At the transition-state theory on optB88-vdW//r²SCAN+rVV10 level, the reaction [C4H9S]* + LaCp3 → C5H5* + [C4H9S]La(C5H5)2 (LaCp3 = tris(cyclopentadienyl)lanthanum) at a full inhibitor layer of butanethiol (bound by BuSH → C4H9S* + ½ H2; 5.6 per nm²), less one molecule per cell, on bare TiN(100) (1.78 nm² cell, gas at 10 Pa) (remark: not checked against measurements; from a constrained structure, not a true saddle; in the adsorbed product the ligand only bridges to the surface; other bonds change too; the reference layer relaxed to a lower form; the top may be a constrained point on the way into the layer; with estimated vibrations) shows a log10(k_−1/s⁻¹) for the reverse step at 250 °C of 10.1. At the transition-state theory on HSE06-D3(BJ)//r²SCAN+rVV10 level, the reaction RuEt(CO)2* + H2 → RuH(CO)2* + C2H6 on amorphous HfO2 with 6.7 OH per nm², carrying the product of O-H* + RuCpEt(CO)2 → O-RuEt(CO)2* + CpH (lateral cell area 1.19 nm², under 10 Pa of gas) (remark: not checked against measurements; one patch of a glass that a learned potential made; the precursor's own reaction is doubtful) shows a log10(k_−1/s⁻¹) for the reverse step at 250 °C of 2.5 and a log10 γ (γ = reaction probability per collision) at 250 °C of -5.9. According to transition-state theory on rev-vdW-DF2//r²SCAN+rVV10, the reaction C6H13S* → C6H13* + S* at a full inhibitor layer of hexanethiol (bound by HexSH → C6H13S* + ½ H2; 5.7 per nm²) on Ru (0001), bare (cell footprint 1.57 nm²) (remark: r2SCAN+rVV10 missed its lab check on layers' densities and losses; the products may lie far above their lowest places; with estimated vibrations) has a log10(k_−1/s⁻¹) for the reverse step at 250 °C of 10.0. According to transition-state theory on optB88-vdW//r²SCAN+rVV10, the reaction Hf(NMe2)4 → C8H23HfN4* + H* (by C-H scission; Hf(NMe2)4 = tetrakis(dimethylamido)hafnium) at a full inhibitor layer of 1,3-diisopropylimidazol-2-ylidene (bound by IiPr → IiPr*; 1.3 per nm²), less one molecule per cell, on Cu (111), bare (lateral cell area 1.48 nm², under 10 Pa of gas) (remark: not checked against measurements; an unconfirmed saddle; no path to this product was searched; with estimated vibrations) has a log10(k_−1/s⁻¹) for the reverse step at 250 °C of 10.8. At the transition-state theory on r²SCAN+rVV10 level, the reaction C6H6N* + NH3 → aniline + NH2* at a full inhibitor layer of aniline (bound by aniline → C6H6N* + ½ H2; 2.7 per nm²) on bare W(110) (1.48 nm² cell, gas at 10 Pa) (remark: this method missed its lab check on layers' densities and losses) shows a log10(k_−1/s⁻¹) for the reverse step at 250 °C of 13.0, an Ea,des of the gaseous product at 250 °C (Arrhenius) of 1.37 eV, a log10 of the prefactor of desorption of the gaseous product in s⁻¹ at 250 °C of 19.5, a log10 k_des (k_des in s⁻¹) for the gaseous product at 250 °C of 6.3 and a log10 γ (γ = reaction probability per collision) at 250 °C of -13.9.